Simulation summary

Crystal & Method & Remark & Migration barrier of the Mo_Rh–V_Rh complex in the [1-10] direction [eV] & Migration barrier of the Mo_Rh–V_Rh complex in the [11-4] direction [eV] & Molybdenum interstitial or interstitialcy migration barrier in the [1-10] direction [eV] & Molybdenum interstitial or interstitialcy migration barrier in the [11-4] direction [eV] \\
\hline
Mo diffusion along the Σ9 (221)[1-10] symmetric tilt grain boundary in fcc Rh & DFT-r2SCAN & this method missed its lab check & 1.03 & 1.08 & 0.94 & 1.24 \\